Simulation summary

## Ni6 V7 (#166)
r2SCAN results
electronic density of states near the Fermi level (within about 0.4 eV): 1.169 states/eV per atom

## Hf2Ni12Si7 (P-3), As substituting for Si (6-fold site), 1 in 14
HISS results
remark: doubtful: the average over energy may be far from the value at the Fermi level itself, and can even change the other way
electronic density of states near the Fermi level (within about 0.4 eV): 0.347 states/eV per atom

## Se3 Te1 Zn4 (#107)
r2SCAN+rVV10 results
electron effective mass m*: 0.32 m0

## AgAl7 (R-3m), neutral H interstitial, 32-atom cell, Ag-rich
LDA results
remark: doubtful: it includes the strain energy of another functional's geometry
formation energy E_f: 0.41 eV